Calculated properties

PW91 predicts that a neutral H interstitial in Ni2GeSi [Pmm2] (32-atom cell) has a density of states within about 0.4 eV of the Fermi energy of 0.451 states/eV per atom.